Calculated properties

With PBE+D3(BJ), we obtain for trigonal Te (P3$_1$21) (-1.6% biaxial strain parallel to (0001)) a lowest optical phonon frequency at Γ (imaginary shown as negative) of 81.33 cm-1.